r²SCAN+D3(BJ) predicts that the (11-20) surface of MgYCuP2 (space group P3m1) (16.0 Å film) has a surface energy γ of 1.38 J m-2. WC predicts that ErPt(100) (space group Pnma) (slab thickness = 3.5 Å) (remark: doubtful: it includes the strain energy of another functional's geometry) has a surface energy γ of 1.29 J m-2. DFT (PBEsol) gives Sc2CrC2(001) (space group C2/m) (slab thickness = 22.0 Å) a surface energy γ of 2.23 J m-2. r²SCAN+rVV10 gives the (101) surface of Ti4IrCo (space group P4/mmm) (11.5 Å film) (remark: doubtful: it includes the strain energy of another functional's geometry) a surface energy γ of 2.79 J m-2. hybrid DFT (HSE06) predicts that Ba3Au4(010) (space group Immm) (slab thickness = 11.7 Å) (remark: doubtful: it includes the strain energy of another functional's geometry) has a surface energy γ of 0.52 J m-2. MACE-MPA-0 (machine-learned potential) gives IrCuZnGa(100) (space group I-4m2) (slab thickness = 5.7 Å) a surface energy γ of 1.27 J m-2. r²SCAN+SOC predicts that the (001) surface of LaIn3Bi2 (space group C2/c) (18.4 Å film) (remark: doubtful: it includes the strain energy of another functional's geometry) has a surface energy γ of 0.28 J m-2. DFT (PBEsol) gives the (010) surface of monoclinic ScOF (space group P21/c) (10.2 Å film) a surface energy γ of 2.05 J m-2. hybrid DFT (HSE06) predicts that Sc2In2GaN5(110) (space group C2/m) (slab thickness = 12.1 Å) (remark: doubtful: it includes the strain energy of another functional's geometry) has a surface energy γ of 2.08 J m-2. DFT-LDA gives Nb4InC2Bi(11-20) (space group P-6m2) (slab thickness = 8.1 Å) (remark: doubtful: it includes the strain energy of another functional's geometry) a surface energy γ of 2.28 J m-2. r²SCAN+SOC predicts that VMo2B2(101) (space group P4/mbm) (slab thickness = 6.9 Å) (remark: doubtful: it includes the strain energy of another functional's geometry) has a surface energy γ of 3.69 J m-2. DFT-LDA predicts that CaAuInGa(110) (space group C2/m) (slab thickness = 8.2 Å) (remark: doubtful: it includes the strain energy of another functional's geometry) has a surface energy γ of 1.08 J m-2. DFT (r2SCAN) gives Ti5Si(10-10) (space group R32) (slab thickness = 5.7 Å) a surface energy γ of 2.20 J m-2. DFT-LDA predicts that Ti2Au2C(10-11) (space group R-3m) (slab thickness = 10.5 Å) (remark: doubtful: it includes the strain energy of another functional's geometry) has a surface energy γ of 2.13 J m-2. DFT (PBEsol) predicts that Hf5Te4(101) (space group I4/m) (slab thickness = 14.1 Å) has a surface energy γ of 1.36 J m-2. SevenNet-0 (machine-learned potential) predicts that Ga2AlBAs4(11-20) (space group R3m) (slab thickness = 7.7 Å) has a surface energy γ of 0.34 J m-2. DFT (PBEsol) gives ZnCN2(110) (space group I-42d) (slab thickness = 9.3 Å) a surface energy γ of 0.36 J m-2. PBEsol+U predicts that the (010) surface of CdZnO2 (space group Pna21) (13.7 Å film) (remark: doubtful: it includes the strain energy of another functional's geometry) has a surface energy γ of 0.94 J m-2. DFT (PBEsol) predicts that Pb2Sn2SeTe3(010) (space group C2/m) (slab thickness = 6.7 Å) has a surface energy γ of 0.50 J m-2. DFT (PBEsol) gives Na2AgCl3(001) (space group I4/mmm) (slab thickness = 8.3 Å) a surface energy γ of 0.15 J m-2. PBEsol+D3 predicts that KNaCd2Sb2(11-20) (space group P-3m1) (slab thickness = 9.6 Å) (remark: doubtful: it includes the strain energy of another functional's geometry) has a surface energy γ of 0.54 J m-2. hybrid DFT (HSE06) gives Tl2Cu2GeTe4(110) (space group Fmm2) (slab thickness = 16.5 Å) a surface energy γ of 0.13 J m-2. DFT-LDA gives InGaSb2(110) (space group Pmc21) (slab thickness = 7.7 Å) (remark: doubtful: it includes the strain energy of another functional's geometry) a surface energy γ of 0.48 J m-2. DFT (PBEsol) predicts that KTlCdSnTe4(010) (space group I222) (slab thickness = 4.2 Å) has a surface energy γ of 0.22 J m-2.